Calculated properties

Q: What does PBEsol give for a lone O ad-atom on Rh(110) (remark: the same calculation in r2SCAN+rVV10 missed its lab check on barriers)?
A: The adatom migration barrier for hopping in the most favourable direction is 0.652 eV and the hopping barrier in the direction with the second-lowest diffusion barrier is 0.710 eV.

Q: What does r²SCAN+rVV10 give for the band of the bend of OH bonded to Hf and Si (mixed with the Si-O stretch of OH bonded to Si; one mode per cell) at the reacting site before the step O-Hf(OMe)3* + H2S → O-Hf(OMe)2(SH)* + MeOH (earlier: Hf(OMe)4 monomer binds at O-H and loses OMe as MeOH) on α-cristobalite SiO2(101) with 4.9 single silanols per nm² (1.6 nm² cell)?
A: The contribution of the assigned motion to the band is 51 %.

Q: What does HISS give for a Sn-for-P substitution in zinc-blende GaP in F-43m, cubic (N↑ − N↓ equivalent to 2 μB at q = +1 and 1 μB at q = 0) (remark: the spin is unsure; this method missed its lab check)?
A: The ε(1+/0) − Ev is 0.32 eV and the Ec − ε(1+/0) is 2.22 eV.
Experimentally, GaP (F-43m) has a defect level below the conduction band of 69 meV (for Sn, donor). Experimentally, GaP (zincblende, F-43m) has a defect level below the conduction band of 65 meV (for Sn, donor).

Task: estimate the detailed balance with unit sticking on r²SCAN+rVV10//rev-vdW-DF2 result for cyclo-CH2CH2CH2CHCH_ads at the Al/Ru-terminated RuAl(110) surface (remark: the same calculation in rev-vdW-DF2 missed its lab check on binding energies; the slab's lower magnetic state isn't used).
Answer: log10 of the rate constant for desorption in s⁻¹ at 200 °C 1.0, log10 of the rate constant for desorption in s⁻¹ at 300 °C 3.9 and log10 of the rate constant for desorption in s⁻¹ at 400 °C 5.8

Task: estimate the G0W0@ωB97X-D3(BJ)//ωB97X-D3(BJ) result for gaseous ClOF (name: fluorooxochlorine).
Answer: BE of occupied level 1 (levels counted from the highest, degeneracies grouped) 10.9 eV, BE of occupied level 2 (levels counted from the highest, degeneracies grouped) 13.5 eV, BE of occupied level 3 (levels counted from the highest, degeneracies grouped) 15.4 eV, BE of occupied level 4 (levels counted from the highest, degeneracies grouped) 17.8 eV, BE of occupied level 5 (levels counted from the highest, degeneracies grouped) 17.9 eV and BE of occupied level 6 (levels counted from the highest, degeneracies grouped) 19.1 eV

Q: What does DD-PBE0 on HSE06 geometries give for N on O's site next to a vacancy of Mg in MgO in Fm-3m (charge +1, spin 1, about Cs symmetry, nucleus: Mg with 5 O at 1.94 to 2.16 Å and 1 N at 2.17 Å, 2.17 Å from the atom with the most spin)?
A: The ²⁵Mg quadrupolar coupling constant CQ is 3.81 MHz and the net spin within the atom's Voronoi cell is 0.024 electrons.

Q: What does r²SCAN-D4/SMD//B3LYP-D4 give for Si-O bond breaking by aqueous HF/HCl etchant in the Si(CH3)2(OH)-OSiH3 cluster model of low-k carbon-doped oxide (explicit solvation by 3 extra waters, 1 molar etchant in preassociated form, associative channel) (remark: this method missed its lab check; in ωB97M-V/SMD it lies below a neighboring minimum, so is no barrier from that side)?
A: The Gibbs free energy of TS3 (Si-O bond cleavage and H transfer) relative to the separated reactants at 25 °C is 57.5 kJ/mol.

Q: What does TASK on r²SCAN geometries give for rutile GeO2 (P42/mnm) with Cl on 2.08% of the O sites (1.5×10²¹ cm⁻³) (periodic array of neutral dopants, at the undoped r2SCAN lattice, no spin-orbit coupling) (remark: not checked against measurements)?
A: The EF − E_CBM is 1.181 eV.

Task: estimate the HSE06 ΔSCF on r²SCAN geometries result for the Sc–C complex (Sc_Al–C_N) in w-AlN (charge +3, atom: Al with 4 N at 1.81 to 2.34 Å and 1 C at 2.00 Å, 2.0 Å from the defect) (remark: such values missed their lab check, which had only other elements; an unsure alignment).
Answer: binding-energy shift of the Al 2p photoemission peak from its position in the defect-free material 1.67 eV

Q: What does HSE06 give for V_O near the HfSiO4/Si(001) interface (in a-HfSiO4 at a distance of 2.7 Å from interface 1, where the upper Si(001) surface meets HfSiO4, position coordinated to 2 Hf and 1 Si) (remark: one site in one model; includes a wider rearrangement of the stack; not converged with the cell's size; a lower structure may be missing; this method missed its lab check; includes rebonding)?
A: The ΔQ between the relaxed geometries of charge states +2 and 0 is 23.3 amu^½ Å.

Q: What does HSE06 give for a B-for-Be substitution in alpha-BeO (total spin moment of 1 μB in the -2 charge state and 0 μB in the -3 charge state, with a metastable structure in the -2 charge state) (remark: one charge is never the lowest (negative U))?
A: The ε(2-/3-) − Ev is 7.86 eV and the Ec − ε(2-/3-) is 1.70 eV.

Q: What does ωB97M-V/C-PCM//B3LYP-D4 give for H2O2/HCl oxidation of the Si-Si bond in SiH(OSiH3)2-SiH3, a cluster model of the native oxide on silicon, in water (concerted oxidation pathway, 3 extra explicit waters, 1 mol L⁻¹ pre-associated etchant) (remark: this method missed its lab check; the change with temperature is unreliable)?
A: The log10 k (Eyring, per bond, k in s⁻¹, 80 °C, 1 M preassociated etchant) is -6.8.

Task: estimate the HSE06 on r²SCAN geometries result for an O atom (bonded to 3 Ga at 1.89 to 2.04 Å) in amorphous ternary oxide containing gallium and zinc in a mole ratio of 5 to 1 (pristine, quenched model 7) (remark: such values missed their lab check; a learned potential made the glass).
Answer: ¹⁷O quadrupole coupling constant (C_Q) 6.37 MHz

Q: What does PBEsol give for Cu_3 on NH-terminated TiN(111), NH filling every site of the next N layer (no chemical reaction with the support) (remark: the same calculation in r2SCAN+rVV10 missed its lab check; an idealized termination)?
A: The E_upright/heaped − E_flat is -0.41 eV.

Q: What does r²SCAN+rVV10 give for the P21/c monoclinic phase of ZrO2 with Ga dopants at 6.25% of cation sites and charge-neutralizing O vacancies at 1.56% of sites (εxx = εyy = +2% referred to the polar phase's (111) plane, this phase's own lowest-energy orientation, one SQS realization, Zr30Ga2O63) (remark: not checked against measurements)?
A: The energy relative to the polar o-phase (Pca2_1) film is 6.7 meV per formula unit.

Q: What does PW6B95-D3(BJ)//ωB97X-D3(BJ) give for the gas-phase reaction MoCp2 + SiH3NHSiH3 → MoH(N(SiH3)2)Cp2 (second reactant: a molecular model of an imide bridge; surface modeled: silicon nitride) (remark: not checked against measurements)?
A: The ΔH‡(298 K) relative to separated reactants on the singlet surface is 27.9 kJ/mol.